[CCSD(T)//PBE0-D3(BJ)] gas-phase reaction WO2(OiPr)2 → WO2(OiPr) + OiPr (remark: not checked against measurements): enthalpy of bond dissociation at 298 K = 461.5 kJ/mol